Compound  Case  Theory  Substitution energy E$_{sub}$ [eV]
alpha-cristobalite germanium oxide  Ag incorporated on the Ge sublattice ($\mathrm{Ag_{Ge}}$), 1 in every 8 substituted  r2SCAN meta-GGA  8.11